VMoO5 (P4/n), Sb substituting for V, 1 in 4 by r2SCAN+rVV10 → net spin moment of the cell 2 μB, largest spin moment on one atom 0.625 μB
SrCuSF (P4/nmm), P substituting for S, 1 in 8 by GGA-PBEsol (remark: doubtful) → net spin moment of the cell 0.331 μB, largest spin moment on one atom 0.051 μB
CsZnInCl6 (P312), neutral Cl vacancy, 27-atom cell by r²SCAN → net spin moment of the cell 1 μB, largest spin moment on one atom 0.268 μB
MnSe (Pmm2), Cr substituting for Mn (7-fold site), 1 in 12 by r²SCAN → net spin moment of the cell 1 μB, largest spin moment on one atom 4.374 μB
Ba3Zr2TiO9 (#164), neutral O vacancy (VO) (next to 2 Zr), calculated in a cell of 30 atoms by r2SCAN+D3(BJ) (remark: doubtful: the moment doesn't fit the electron count, so bands are partly filled on this k-mesh) → net spin moment of the cell 1.475 μB, largest spin moment on one atom 0.190 μB
Ca2Nb2O7 (calcium pyroniobate) (#227), Y on the Ca site (YCa), 1 of 8 replaced by GGA-PBEsol (remark: doubtful: the moment doesn't fit the electron count, so bands are partly filled on this k-mesh) → net spin moment of the cell 0.555 μB, largest spin moment on one atom 0.113 μB
TiCu8 (#139), Mn on the Cu site (MnCu) (next to 10 Cu and 2 Ti), 1 of 24 replaced by HSE (remark: doubtful) → net spin moment of the cell 0.482 μB
TlCr5Se8 (C2/m), neutral Tl interstitial, 28-atom cell by SCAN+rVV10 → net spin moment of the cell 31 μB, largest spin moment on one atom 3.224 μB
reidite (ZrSiO4) (I41/a), B substituting for Si, 1 in 10 by MS0 → net spin moment of the cell 1 μB, largest spin moment on one atom 0.190 μB
RbK3Cu2As2 (Pm), neutral Rb vacancy, 32-atom cell by RS-DDH (remark: doubtful) → net spin moment of the cell 1 μB
ordered GaSe0.25S0.75 (#12), Pb on the Ga site (PbGa) (site 4 of 4), 1 of 24 replaced by r2SCAN+D3(BJ) → net spin moment of the cell 1 μB, largest spin moment on one atom 0.147 μB
Sr2SnO4 (strontium orthostannate) (#64), vanadium on the Sn site, 1 of 4 replaced by PBEsol+SOC → net spin moment of the cell 0.999 μB, largest spin moment on one atom 0.924 μB, largest orbital moment on one atom, in size 0.050 μB